Calculated properties

Sr2AsI (R-3m) / hybrid DFT (HSE06) / computed lowest direct bandgap: 2.27 eV
Fe5AlSi4 (P212121), (100) surface / DFT (r2SCAN) / E_vac − E_F: 4.42 eV
V4Zn (I4/mmm) / DFT (r2SCAN) / formation energy: -0.03 eV/atom
LaPt2Si2 (I4/mmm) / DFT (r2SCAN) / shear modulus G: 42 GPa / modulus of elasticity in tension: 114 GPa
1T-Li2NiO2 / hybrid DFT (HSE06) / HSE06 bulk modulus: 129 GPa / shear modulus (HSE06): 83 GPa / Young's modulus E from the HSE06 hybrid functional: 205 GPa
Ti8O13 (C2/m) / DFT (r2SCAN) / computed energy band gap: 0.00 eV
Ca7Zr(BO3)6 (R-3) / derived from the RPA on formation and cohesion (on r2SCAN's orbitals) / RPA formation energy per O atom: -5.61 eV
Ag2SnF7 (C2/c) / hybrid DFT (HSE06) / computed energy band gap: 0.76 eV
Ba3Sc2O5Te (P4/mmm) / hybrid DFT (HSE06) / computed energy band gap: 2.73 eV
Cs2Ba2O3 (R-3m) / DFT (r2SCAN) / atomic volume: 26.4 Å³/atom
ZrMoO4 (I41/amd) / r2SCAN+U / mass per unit volume: 6.60 g/cm^3 / energy relative to competing phases: 46 meV per atom
mu-Ta7Fe6 / DFT (r2SCAN) / magnetization M: 0.00 μB per atom
Y2OS2 (C2/m) / DFT (r2SCAN) / computed energy band gap: 2.44 eV
Pt2SnSb3 (P21), (100) surface / DFT (r2SCAN) / surface energy γ: 0.83 J m⁻²
(2 1 1)-oriented Ti2CrRh surface (P4/mmm) / DFT (r2SCAN) / E_vac − E_F: 3.72 eV
(0 2 1)-oriented Ca3Bi2O surface (Cmcm) / r2SCAN+rVV10 / surface energy γ: 0.74 J m⁻²
VCo2Pt (R-3m) / DFT (r2SCAN) / atomic volume: 12.5 Å³/atom
Sc3Ni2Al3 (P-62m) / DFT (r2SCAN) / shear modulus G: 47.7 GPa / modulus of elasticity in tension: 124 GPa
(1 0 0)-oriented Ca2Cu2Si surface (C2/c) / DFT (r2SCAN) / surface energy γ: 0.89 J m⁻²
Hf2Co17 (R-3m), (0001) surface / DFT (r2SCAN) / surface energy γ: 2.37 J m⁻²
Ti2MoCu (P4/mmm) / DFT (r2SCAN) / shear modulus G: 40 GPa / modulus of elasticity in tension: 111 GPa
Ba3CrO5 (I4/mcm) / r2SCAN+U / largest atomic magnetic moment: 1.49 Bohr magnetons / magnetization: 0.00 T / energy gain of the FM state over the most stable alternative spin configuration: -1 meV per magnetic atom
Ga2Te2S (Imm2) / hybrid DFT (HSE06) / computed lowest direct bandgap: 2.43 eV
LiLaNi (Cmcm) / DFT (r2SCAN) / shear modulus G: 13 GPa / modulus of elasticity in tension: 33 GPa